{"formula": "cyclo[CH2CH2CH2CH2CHCH] ring adsorbed on the Si-terminated TiSi2(111) surface (C54 structure)", "xc": "rev-vdW-DF2", "shortest interfacial C–Si bond, adsorbate C to surface Si [Å]": 1.95, "shortest interfacial C–Ti bond, adsorbate C to surface Ti [Å]": 2.60, "shortest interfacial H–Ti bond, adsorbate H to surface Ti [Å]": 2.10, "longest C–C bond in the adsorbed species [Å]": 1.54}
{"formula": "CH3CH2CH2CH2 adsorbed on tetragonal MoSi2(110) with mixed Mo/Si termination", "xc": "rev-vdW-DF2", "shortest interfacial C–Si bond, adsorbate C to surface Si [Å]": 1.95, "shortest interfacial H–Mo bond, adsorbate H to surface Mo [Å]": 2.02, "longest C–C bond in the adsorbed species [Å]": 1.53}
{"formula": "CHCNH2 adsorbed on Ni/Si-terminated NiSi(111)", "xc": "rev-vdW-DF2", "shortest interfacial C–Si bond, adsorbate C to surface Si [Å]": 1.93, "C–H bond distance in the adsorbate [Å]": 1.10, "r(C–C) within the adsorbate [Å]": 1.45, "C–N bond distance in the adsorbate [Å]": 1.33, "N–H bond distance in the adsorbate [Å]": 1.02}
{"formula": "CH3C(CH3)NCHC adsorbed on Si-terminated CoSi2(111)", "xc": "rev-vdW-DF2", "shortest interfacial C–Si bond, adsorbate C to surface Si [Å]": 1.83, "shortest interfacial C–Co bond, adsorbate C to surface Co [Å]": 1.91, "shortest interfacial N–Si bond, adsorbate N to surface Si [Å]": 1.94, "longest C–C bond in the adsorbed species [Å]": 1.50, "length of the longest C-N bond within the adsorbed species [Å]": 1.41}
{"formula": "cyclo[CH2CH2CH2CH2CH2CH2CHCH] adsorbed on Si-terminated PtSi(011) (axes b < a < c)", "xc": "rev-vdW-DF2", "shortest interfacial C–Si bond, adsorbate C to surface Si [Å]": 1.95, "longest C–C bond in the adsorbed species [Å]": 1.57}
{"formula": "CH2CHCHC adsorption on Ru/Si-terminated CsCl-type RuSi(110)", "xc": "rev-vdW-DF2", "shortest interfacial C–Si bond, adsorbate C to surface Si [Å]": 1.84, "shortest interfacial C–Ru bond, adsorbate C to surface Ru [Å]": 2.06, "longest C–C bond in the adsorbed species [Å]": 1.50, "length of the longest C-H bond within the adsorbed species [Å]": 1.10}
{"formula": "ring-C6 adsorbed on Si-terminated Mo3Si(110)", "case": "ring-C6: a ring of bare carbon atoms", "xc": "rev-vdW-DF2", "shortest interfacial C–Si bond, adsorbate C to surface Si [Å]": 1.87, "shortest interfacial C–Mo bond, adsorbate C to surface Mo [Å]": 2.22, "longest C–C bond in the adsorbed species [Å]": 1.48}
{"formula": "C2H4 on Si-terminated TaSi2(10-12)", "xc": "rev-vdW-DF2", "shortest interfacial C–Si bond, adsorbate C to surface Si [Å]": 1.94, "shortest interfacial C–Ta bond, adsorbate C to surface Ta [Å]": 2.75, "shortest interfacial H–Ta bond, adsorbate H to surface Ta [Å]": 2.21, "length of the longest C-H bond within the adsorbed species [Å]": 1.14, "r(C–C) within the adsorbate [Å]": 1.54}
{"formula": "hexafluoroacetylacetone (enol) adsorbed on bare Si(100), with buckled dimers (p(2×2))", "case": "coverage 0.85 per nm², intact", "xc": "r2SCAN+rVV10", "closest bonding distance of adsorbate C to surface Si [Å]": 1.95, "closest bonding distance of adsorbate O to surface Si [Å]": 1.70, "largest Δd(C-C) on adsorption [Å]": 0.137, "largest C-O bond length change, adsorbed minus free molecule [Å]": 0.129, "largest O-H bond length change, adsorbed minus free molecule [Å]": -0.045}
{"formula": "cyclo[CCCHCHCH] adsorbed on Co/Si-terminated CoSi(100) precovered with 16.2 Si per nm²", "case": "1.17 nm² cell", "xc": "rev-vdW-DF2", "remark": "the surface itself rearranges; the layer rearranges into a lower form than its reference; the layer is metastable", "shortest interfacial C–Si bond, adsorbate C to surface Si [Å]": 1.85, "longest C–C bond in the adsorbed species [Å]": 1.51, "C–H bond distance in the adsorbate [Å]": 1.09}
{"formula": "CH3 on Si-terminated RhSi(011) (MnP prototype, axes b < a < c)", "xc": "rev-vdW-DF2", "shortest interfacial C–Si bond, adsorbate C to surface Si [Å]": 1.89, "C–H bond distance in the adsorbate [Å]": 1.10}
{"formula": "CH3CHCHC adsorbate on a Sc/Si-terminated ScSi(010) slab (bulk axes c < a < b)", "xc": "rev-vdW-DF2", "remark": "the program warned about an electronic state", "shortest interfacial C–Si bond, adsorbate C to surface Si [Å]": 1.85, "shortest interfacial C–Sc bond, adsorbate C to surface Sc [Å]": 2.44, "shortest interfacial H–Sc bond, adsorbate H to surface Sc [Å]": 2.28, "longest C–C bond in the adsorbed species [Å]": 1.50, "length of the longest C-H bond within the adsorbed species [Å]": 1.14}